Computed values

a Si dangling bond (backed by two Si and one O) near the interface of Al2O3 on Si(001), 0.6 Å into the Si from interface 1, the upper (001) face of Si against Al2O3, total charge 0, reaction: Si-H → bare Si + H on a nearby anion by RPBE (remark: one path at one site in one model; the same calculation in HSE06 missed its lab check) -> Ea,fwd 1.77 eV
N• centre with two Si back-bonds near the interface of nitrided SiO2 on Si0.75Ge0.25(110) with its in-plane lattice matched to Si, 0.3 Å into the amorphous SiO2 from interface 2, total charge 0, reaction: N-H + H′2 → N-H′ + HH′ by HSE06 (remark: one path at one site in one model; this method missed its lab check) -> Ea,fwd 3.19 eV, back-reaction barrier, Eb,rev 3.19 eV, energy difference between final and initial states, E_f − Ei 0.00 eV
an O vacancy near the interface of Al2O3 on Al0.25Ga0.75N(0001), 4.8 Å into the amorphous Al2O3 from interface 1, the Ga face, (0001), of Al0.25Ga0.75N against Al2O3, total charge +2, reaction: H in the O vacancy + H on a nearby anion → the vacancy + H2 by HISS (remark: one path at one site in one model; not checked against measurements) -> Ea,fwd 1.35 eV, back-reaction barrier, Eb,rev 0.43 eV, energy difference between final and initial states, E_f − Ei 0.92 eV
intact Al–O bond near the interface between Al2O3 and 4H-SiC(0001), 1.3 Å into the amorphous Al2O3 from interface 1, the Si face, (0001), of 4H-SiC against Al2O3, total charge 0, reaction: Al-O + H2O → Al-OH + H-O by RPBE (remark: one path at one site in one model; an end point may not be fully relaxed; not checked against measurements) -> Ea,fwd 1.17 eV, back-reaction barrier, Eb,rev 0.37 eV, energy difference between final and initial states, E_f − Ei 0.80 eV
near-interface O vacancy in polar-face SiO2/4H-SiC interface model 3, 0.6 Å into the amorphous SiO2 from interface 2, the C face, (000-1), of 4H-SiC against SiO2, total charge 0, reaction: Si-C + H2 → Si-H + H-C by r2SCAN (remark: one path at one site in one model; may include a change elsewhere in the stack; not checked against measurements) -> Ea,fwd 2.75 eV, back-reaction barrier, Eb,rev 2.26 eV, energy difference between final and initial states, E_f − Ei 0.49 eV
a regular Si-Si bond near the interface of SiO2 on Si(001) (model 3), 1.6 Å into the Si from interface 1, total charge 0, reaction: Si-Si + H2S → Si-SH + H-Si by r2SCAN (remark: one path at one site in one model; an end point may not be fully relaxed; more than one step, with one saddle converged; not checked against measurements) -> Ea,fwd 2.05 eV